Simulation summary

PBEsol gives Cr2Cu2S5Sr2Te in Pm (keeping the Ba2Cu2Cr2TeS5 lattice) a Voigt–Reuss–Hill shear modulus of 25.83 GPa, a Young's modulus (Voigt–Reuss–Hill average) of 65.18 GPa, a highest spin magnetic moment among all atomic sites of 2.877 μB, an isotropic Poisson ratio (VRH) of 0.262, a vL (polycrystal) of 4.184 km/s and a transverse sound velocity vt of the polycrystalline aggregate of 2.376 km/s. MACE-MPA-0 (machine-learned potential) predicts that PbSi2SnTi4 in P2/m has a Voigt–Reuss–Hill shear modulus of 18.62 GPa, a Young's modulus (Voigt–Reuss–Hill average) of 51.58 GPa, an isotropic Poisson ratio (VRH) of 0.385, a vL (polycrystal) of 3.984 km/s, a transverse sound velocity vt of the polycrystalline aggregate of 1.721 km/s and a Debye characteristic temperature from elastic data of 217.2 K. PET-MAD-S 1.6 (machine-learned potential) gives MgS3Se2Zn4 in I-4m2 a Voigt–Reuss–Hill shear modulus of 28.25 GPa, a Young's modulus (Voigt–Reuss–Hill average) of 74.13 GPa, an elastic stiffness constant C11 of 113.2 GPa, an elastic stiffness constant C12 of 29.18 GPa, an elastic stiffness constant C13 of 53.93 GPa and an elastic stiffness constant C33 of 90.89 GPa. PET-OMAD-S (machine-learned potential) predicts that InSbTe2 in Fd-3m has a Voigt–Reuss–Hill shear modulus of 17.62 GPa, a Young's modulus (Voigt–Reuss–Hill average) of 45.23 GPa, a frequency of the highest optical mode at Γ in the computed cell of 128.1 cm^-1, a ΔE vs. R-3m order of 0.008 meV atom⁻¹, an isotropic Poisson ratio (VRH) of 0.284 and a vL (polycrystal) of 2.955 km/s. PET-OMat-S (machine-learned potential) predicts that IrNi4CuAl4 in Cm has a Voigt–Reuss–Hill shear modulus of 55.48 GPa, a Young's modulus (Voigt–Reuss–Hill average) of 150.1 GPa, an isotropic Poisson ratio (VRH) of 0.353, a vL (polycrystal) of 5.496 km/s, a transverse sound velocity vt of the polycrystalline aggregate of 2.622 km/s and a Debye characteristic temperature from elastic data of 380.2 K. MACE-MPA-0 (machine-learned potential) gives intermetallic Ta2Mo3 in C2/m a Voigt–Reuss–Hill shear modulus of 97.45 GPa, a Young's modulus (Voigt–Reuss–Hill average) of 262.9 GPa, an isotropic Poisson ratio (VRH) of 0.349, a vL (polycrystal) of 5.700 km/s, a transverse sound velocity vt of the polycrystalline aggregate of 2.745 km/s and a Debye characteristic temperature from elastic data of 359.6 K. MACE-MPA-0 (machine-learned potential) gives double perovskite barium calcium tungstate in Fm-3m a Voigt–Reuss–Hill shear modulus of 60.40 GPa, a Young's modulus (Voigt–Reuss–Hill average) of 152.6 GPa, an elastic stiffness constant C11 of 205.1 GPa, an elastic stiffness constant C12 of 58.75 GPa, an elastic stiffness constant C44 of 53.12 GPa and an isotropic Poisson ratio (VRH) of 0.263. PET-OMat-S (machine-learned potential) gives intermetallic Ta2CoAl4 in Cm a Voigt–Reuss–Hill shear modulus of 52.03 GPa, a Young's modulus (Voigt–Reuss–Hill average) of 137.9 GPa, an isotropic Poisson ratio (VRH) of 0.326, a vL (polycrystal) of 4.973 km/s, a transverse sound velocity vt of the polycrystalline aggregate of 2.530 km/s and a Debye characteristic temperature from elastic data of 339.0 K. PBEsol predicts that MnS (manganese sulfide) in P42/mnm (keeping the CdS lattice) has a Voigt–Reuss–Hill shear modulus of 17.08 GPa, a Young's modulus (Voigt–Reuss–Hill average) of 43.41 GPa, an elastic stiffness constant C11 of 49.04 GPa, an elastic stiffness constant C12 of 19.32 GPa, an elastic stiffness constant C13 of 21.44 GPa and an elastic stiffness constant C33 of 64.00 GPa. SevenNet-l3i5 (machine-learned potential) gives Ge3Nb2Si3Ta in C2 a Voigt–Reuss–Hill shear modulus of 79.07 GPa, a Young's modulus (Voigt–Reuss–Hill average) of 201.3 GPa, an isotropic Poisson ratio (VRH) of 0.273, a vL (polycrystal) of 5.663 km/s, a transverse sound velocity vt of the polycrystalline aggregate of 3.164 km/s and a Debye characteristic temperature from elastic data of 419.5 K. PET-OMat-S+D3(BJ) (machine-learned potential) gives C5H5NSe3 in P-1 a Voigt–Reuss–Hill shear modulus of 9.73 GPa, a Young's modulus (Voigt–Reuss–Hill average) of 23.50 GPa and an isotropic Poisson ratio (VRH) of 0.208. PET-MAD-S 1.6 (machine-learned potential) predicts that intermetallic ZrAuGa in P-6m2 has a Voigt–Reuss–Hill shear modulus of 63.82 GPa, a Young's modulus (Voigt–Reuss–Hill average) of 165.4 GPa, an elastic stiffness constant C11 of 235.5 GPa, an elastic stiffness constant C12 of 130.6 GPa, an elastic stiffness constant C13 of 84.35 GPa and an elastic stiffness constant C33 of 175.8 GPa. vdW-DF2 gives ZnTiF6 (zinc hexafluorotitanate) in Fm-3m a Voigt–Reuss–Hill shear modulus of 30.76 GPa, a Young's modulus (Voigt–Reuss–Hill average) of 82.01 GPa, an elastic stiffness constant C11 of 167.5 GPa, an elastic stiffness constant C12 of 38.89 GPa and an elastic stiffness constant C44 of 17.85 GPa. EAM (force field) gives intermetallic FePd2Ni5 in I4/mmm a Voigt–Reuss–Hill shear modulus of 52.92 GPa, a Young's modulus (Voigt–Reuss–Hill average) of 141.8 GPa, an elastic stiffness constant C11 of 196.1 GPa, an elastic stiffness constant C12 of 122.0 GPa, an elastic stiffness constant C13 of 132.7 GPa and an elastic stiffness constant C33 of 165.8 GPa. MACE-MPA-0 (machine-learned potential) predicts that intermetallic Y2HfTiZn12 in P-6m2 has a Voigt–Reuss–Hill shear modulus of 27.17 GPa, a Young's modulus (Voigt–Reuss–Hill average) of 72.35 GPa, an elastic stiffness constant C11 of 92.37 GPa, an elastic stiffness constant C12 of 61.55 GPa, an elastic stiffness constant C13 of 48.02 GPa and an elastic stiffness constant C33 of 152.3 GPa. PET-OMat-S (machine-learned potential) predicts that intermetallic IrNi6AgAl8 in Cmmm has a Voigt–Reuss–Hill shear modulus of 65.09 GPa, a Young's modulus (Voigt–Reuss–Hill average) of 171.4 GPa, an isotropic Poisson ratio (VRH) of 0.317, a vL (polycrystal) of 5.861 km/s, a transverse sound velocity vt of the polycrystalline aggregate of 3.036 km/s and a Debye characteristic temperature from elastic data of 433.0 K.